First-principles data

the reaction step from Al(CH3)2* and MoBr4* to Al(CH3)2Br* and MoBr3* on the Mo(110) facet was studied in r2SCAN+rVV10//rev-vdW-DF2 (remark: the same calculation in rev-vdW-DF2 missed its lab check; only an estimate, as no saddle converged; a reactant or product has no intact minimum), where its activation barrier from reactants adsorbed at infinite separation equals 0.81 eV.